DFT results

compound & system & theory & remark & IR intensity per cell from the dynamic dipole normal to the surface [km/mol] \\
\hline
H-passivated Si(001)-2×1 & band of the Ge-H stretch of GeH2 bonded to two Si (the higher in wavenumber of 2 such; one mode per cell) at the reacting site before the step H* + H* → H2(g) (with one atom from each of two neighbouring top atoms that aren't dimerised (SiH-H and GeH-H); each site atom also has an outer H), A_cell = 2.4 nm² & DFT-PBEsol & not checked against measurements & 9.3 \\
(101) surface of α-cristobalite SiO2 with 4.9 Q³ silanols/nm² & band of the symmetric C-H stretch of CH3 bonded to In (2 modes per cell) at the reacting site after the step O-H* + InMe3 → O-InMe2* + CH4, A_cell = 1.6 nm² & r²SCAN+rVV10 & not checked against measurements; the product may have lower forms & 3.0 \\